Simulation summary

Q: What does rev-vdW-DF2 give for CHC adsorbed on the Ru(0001) surface precovered with 11.8 × 10^14 F atoms/cm² (in-plane cell area 1.02 nm²)?
A: The shortest bond from adsorbate C to surface Ru is 1.95 Å, the C-C bond length within the adsorbate is 1.35 Å and the C-H bond length within the adsorbate is 1.09 Å.